DFT results

CaCd$_{3}$Br$_{8}$ (space group R$\bar{3}$m, #166); r2SCAN+rVV10; calculated min. direct gap 3.45 eV
La$_{2}$Au$_{5}$Si$_{3}$ (space group Ibam, #72); r2SCAN meta-GGA; N_5d(E$_{F}$) of La in states/(eV·La atom) 0.73; N_4f(E$_{F}$) of La in states/(eV·La atom) 0.097; N_5d(E$_{F}$) of Au in states/(eV·Au atom) 0.11; N_3p(E$_{F}$) of Si in states/(eV·Si atom) 0.41
YFe$_{2}$Si$_{2}$ (space group I4/mmm, #139); r2SCAN meta-GGA; magnetization 0.75 T; spin polarisation P(E$_{F}$) 13 %
ScMgPd (space group P-62m); r2SCAN meta-GGA; interband contribution to ε$_{2}$ at 3 eV 7.7; interband contribution to ε$_{2}$ at 5 eV 5.7
Y$_{4}$RuPt$_{3}$ (space group P4/mmm, #123); r2SCAN meta-GGA; resistivity × MFP, worst axis 15.0 ×10⁻¹⁶ Ω m²
HfAgSi (space group P-6m2); r2SCAN meta-GGA; Hf 5d PDOS per atom integrated over occupied states 3.3; DOS-weighted average of E − E$_{F}$ over occupied Hf 5d states -2.80 eV; Ag 4d PDOS per atom integrated over occupied states 9.6; DOS-weighted average of E − E$_{F}$ over occupied Ag 4d states -6.39 eV; Si 3p PDOS per atom integrated over occupied states 3.1; DOS-weighted average of E − E$_{F}$ over occupied Si 3p states -4.04 eV
Ac$_{2}$MnInO$_{6}$ (space group C2/m, #12); r2SCAN+U shifted to the HSE06 gap; n (λ = 589 nm, E at 55° to a) 2.13; refractive index for 589 nm light polarised parallel to the b-axis 2.18; refractive index n for 589 nm light polarised at 22° to the c axis 2.24
Ba$_{2}$ZrW$_{2}$N$_{6}$ (space group R$\bar{3}$m, #166); r2SCAN + SOC; VB spin splitting 0.00 meV; linear spin-splitting coefficient for holes 0.00 eV Å; spin-splitting energy ΔE (CB) 0.00 meV; linear spin-splitting coefficient of the conduction band 0.00 eV Å
Na3Y2NpS6 (space group C2/m); r2SCAN meta-GGA; spacing between the uppermost valence band and the next one of like spin 0.02 eV
Ni$_{2}$Zn$_{2}$Ga (space group C2/m, #12); r2SCAN meta-GGA; ratio of absorption cross-section to particle volume for a small sphere suspended in water at wavelengths of 400 to 700 nm 17 μm²/μm³; ratio of absorption cross-section to particle volume for a small sphere suspended in water at wavelengths of 700 to 1350 nm 5.9 μm²/μm³
Y$_{6}$Pt$_{5}$Ag (space group Immm, #71); r2SCAN meta-GGA; real part of the relative permittivity at 633 nm -4.0; optical dielectric constant (imaginary part, 633 nm) 8.4
Nb$_{4}$ZnC$_{2}$ (space group Cmcm, #63); r2SCAN meta-GGA; E$_{f}$ -0.51 eV atom⁻¹
La$_{7}$Rh$_{3}$ (space group P6$_{3}$mc, #186); r2SCAN meta-GGA (remark: metallic, and in good metals electrons carry most of the heat); electronic thermal conductivity from the Wiedemann–Franz law at 300 K 2.5 W/m·K; B/G ratio 3.66; v$_{l}$ 2.93 km s⁻¹; speed of sound (transverse waves) 1.31 km s⁻¹; average speed of sound 1.48 km s⁻¹; θ$_{D}$ 143 K; κ$_{min}$ 0.32 W/m·K
KAgZnS$_{2}$ (space group Cmme, #67); HSE06 hybrid DFT; calculated band gap E$_{g}$ 2.73 eV
Na$_{2}$InVBr$_{6}$ (space group P1, #1); r2SCAN+U+rVV10 shifted to the HSE06 gap; static refractive index n(0) 2.18; ion-clamped dielectric constant 4.74; index of refraction n for 589 nm light 1.85; optical birefringence (λ → ∞) 0.258; birefringence Δn at 589 nm 0.363; direct absorption onset at α = 1 μm⁻¹ 1.36 eV
C$_{10}$H$_{10}$Cu$_{3}$N$_{4}$O$_{12}$ (space group P2$_{1}$/c, #14); r2SCAN+rVV10; electron effective mass along [010] 11 m₀; a-axis electron effective mass 15 m₀; electron effective mass perpendicular to the ab plane 21 m₀